Q: What does r2SCAN meta-GGA give for Al6Mg10B (space group No. 164)?
A: The energy of formation is 0.11 eV per atom.

Q: What does r2SCAN meta-GGA give for Ca5Ir3O12 (space group P-62m)?
A: The density is 6.57 g/cm³, the energy above competing phases is -27 meV/atom, the cohesive energy is 5.45 eV/atom and the states at Fermi level is 0.15 per eV per atom.